Calculated properties

MgNiSiO4 [Imma], ion: Mg, by: vacancy, directions: 1 / r²SCAN+U (on a learned potential's structures, which DFT didn't relax again where its forces were small, with any size correction from that potential's own relaxations) (remark: here with no correction for the supercell's size) / migration energy for vacancy-mediated Mg diffusion along the most favorable pathway 0.96 eV